DFT results

Within r2SCAN, a freestanding 0.6-nm-diameter nanowire oriented along the [100] direction of tetragonal CuAl2 (copper dialuminide) in I4/mcm, tetragonal (12 atoms/cell, cell formula Al8Cu4, 300 K, I ∥ wire axis) (remark: not checked against measurements; partly reconstructed from the ideal cut) is found to have a ballistic quantum conductance at ΔEF = -0.2 eV of 3.02 G₀, a ballistic quantum conductance at ΔEF = -0.1 eV of 3.53 G₀, a ballistic quantum conductance at ΔEF = +0.1 eV of 3.16 G₀ and a ballistic quantum conductance at ΔEF = +0.2 eV of 3.89 G₀.